First-principles data

In2Au3P5 in R3m
functional: r²SCAN
mean atomic volume: 22.8 Å³ per atom

Ca2LiNS in P4/mmm, no. 123
functional: r²SCAN
mean atomic volume: 17.7 Å³ per atom

Cd2La4SrBaO10 in I422, no. 97
functional: r²SCAN
mean atomic volume: 16.2 Å³ per atom

BaTa2O6 in P-31m, -0.8% biaxial strain in the (0001) plane
functional: BLYP
mean atomic volume: 16.2 Å³ per atom

Ag2AcBSe3S in P1, no. 1
functional: HSE
remark: doubtful
mean atomic volume: 22.3 Å³ per atom

intermetallic YLu3Zn2In2 in P-4m2, no. 115
functional: GGA-PBEsol
mean atomic volume: 22.6 Å³ per atom

Pd4Sr4Sb3As in Imm2, no. 44
functional: PET-OMAD-S (machine-learned potential)
mean atomic volume: 25.7 Å³ per atom

CdZnSe2 in Pmc21
functional: GGA-PBEsol
mean atomic volume: 25.1 Å³ per atom

HgNa2SiS3Te in Cm, no. 8
functional: MACE-MPA-0 (machine-learned potential)
mean atomic volume: 26.9 Å³ per atom

intermetallic Nb8Cr in I4/mmm, no. 139
functional: r²SCAN
mean atomic volume: 17.3 Å³ per atom

intermetallic BaInAl3 in F222, no. 22
functional: GGA-PBEsol
mean atomic volume: 24.4 Å³ per atom

AlGa3BP5 in R3m, no. 160, -2.25% uniaxial strain along [11-20]
functional: HSE
mean atomic volume: 18.4 Å³ per atom